Simulation summary

Within r2SCAN+rVV10, a single Cl adatom on Al(110) is found to have a d_min(adatom–Al) at the saddle point of the lowest-energy hopping path of 2.28 Å, a height h at the TS of the most favorable hop, above the top atom of the clean surface of 2.04 Å, a Bader charge at the transition state for the most favourable hop of -0.89 e and an absolute Hirshfeld spin moment of the adatom at the saddle point of the easiest hop of 0.00 μB.